First-principles data

monoclinic Al6N5P in Cm (cell parameters taken from Ga6N5P) was studied in PBE, where its computed minimum direct band gap equals 0.366 eV.

monoclinic RuPtNi2Ge4 in Pm ((001) plane strained biaxially by +2.4%) was studied in PBE, where its computed band gap equals 0.00 eV.